1. N incorporated in place of trivalent C (bonded to three Si) near the interface between SiO<sub>2</sub> and basal-plane 4H-SiC, 0.9 Å into the 4H-SiC from interface 2, the C face, (000-1), of 4H-SiC against SiO2: r²SCAN (remark: one site in one model; shallow levels aren't counted) q (stable for all E<sub>F</sub> in the 4H-SiC gap) 0.00 e
2. gas-phase EI fragmentation FeI(CO)<sub>2</sub> + e⁻ → [Fe(CO)<sub>2</sub>]⁺ + I + 2e⁻: B2GP-PLYP-D3(BJ)//ωB97X-D3(BJ) (remark: not checked against measurements) reaction threshold energy from thermochemistry at 0 K 9.27 eV